Calculated properties

According to r²SCAN+rVV10 shifted to the HSE06 gap, monoclinic GaBa$_2$SiP [P2$_1$/m] has a long-wavelength refractive index of 3.79, an electronic dielectric constant of 14.4, a real part of the complex refractive index at 589 nm of 3.17, an optical anisotropy Δn in the long-wavelength limit of 1.194, a 589 nm birefringence of 0.738 and an absorption threshold for vertical transitions at α = 1 μm⁻¹ of 0.78 eV.

At the r²SCAN+rVV10 shifted to the HSE06 gap level, triclinic Sn$_2$Te$_3$ [P-1] shows a long-wavelength refractive index of 4.07, an electronic dielectric constant of 16.6, a real part of the complex refractive index at 589 nm of 4.68, an optical anisotropy Δn in the long-wavelength limit of 0.373, a 589 nm birefringence of 0.925 and an absorption threshold for vertical transitions at α = 1 μm⁻¹ of 0.79 eV.

At the r²SCAN+U+rVV10 shifted to the HSE06 gap level, monoclinic VPb$_3$Br$_2$Cl$_6$ [C2/m] shows a long-wavelength refractive index of 2.05, an electronic dielectric constant of 4.19, a real part of the complex refractive index at 589 nm of 2.12, an optical anisotropy Δn in the long-wavelength limit of 0.112, a 589 nm birefringence of 0.132 and an absorption threshold for vertical transitions at α = 1 μm⁻¹ of 3.29 eV.

At the r²SCAN+rVV10 shifted to the HSE06 gap level, monoclinic Fe$_2$BaSe$_3$ [Pm] shows a long-wavelength refractive index of 2.76, an electronic dielectric constant of 7.60, a real part of the complex refractive index at 589 nm of 3.58, an optical anisotropy Δn in the long-wavelength limit of 0.277, a 589 nm birefringence of 0.863 and an absorption threshold for vertical transitions at α = 1 μm⁻¹ of 2.00 eV.

According to r²SCAN shifted to the HSE06 gap, tetragonal CaCs$_2$H$_2$F$_2$ [I4/mmm] has a long-wavelength refractive index of 1.62, an electronic dielectric constant of 2.63, a real part of the complex refractive index at 589 nm of 1.65, an optical anisotropy Δn in the long-wavelength limit of 0.005, a 589 nm birefringence of 0.007 and an Abbe number V$_d$ of 29.

At the r²SCAN+rVV10 shifted to the HSE06 gap level, monoclinic AuO [P2$_1$/c] shows a long-wavelength refractive index of 3.51, an electronic dielectric constant of 12.3, a real part of the complex refractive index at 589 nm of 4.42, an optical anisotropy Δn in the long-wavelength limit of 1.853, a 589 nm birefringence of 2.947 and an absorption threshold for vertical transitions at α = 1 μm⁻¹ of 1.23 eV.

At the r²SCAN shifted to the HSE06 gap level, hexagonal IrPt$_3$O$_8$ [P6$_3$mc] shows a long-wavelength refractive index of 3.05, an electronic dielectric constant of 9.28, a real part of the complex refractive index at 589 nm of 2.35, an optical anisotropy Δn in the long-wavelength limit of 0.260, a 589 nm birefringence of 0.451 and an absorption threshold for vertical transitions at α = 1 μm⁻¹ of 1.51 eV.

At the r²SCAN+rVV10 shifted to the HSE06 gap level, monoclinic ErCeRb$_2$Se$_4$ [P2/m] shows a long-wavelength refractive index of 2.09, an electronic dielectric constant of 4.36, a real part of the complex refractive index at 589 nm of 2.16, an optical anisotropy Δn in the long-wavelength limit of 0.092, a 589 nm birefringence of 0.110 and an Abbe number V$_d$ of 21.